At the DFT (r2SCAN) level, an In atom (bonded to 4 O and 1 H; to 6 O without the defect; 1.91 Å from the defect) at an O vacancy holding one H (charge -1; as H on metal; the missing O was bonded to 1 In and 3 Zn; nearest metals Zn at 1.7 Å, In at 2.0 Å, Zn at 2.3 Å, Zn at 3.1 Å and Zn at 3.2 Å) in amorphous InGaZnO4 of low density (4.75 g/cm³) (remark: such values missed their lab check, which had only other elements; a learned potential made the glass; it may ionize in a larger cell; metals trap two of the electrons, and in HSE06 such forms are almost never as stable as charge +1) shows a ¹¹⁵In nuclear quadrupole coupling constant (C_Q) of -163 MHz and an EFG asymmetry parameter η of 0.68.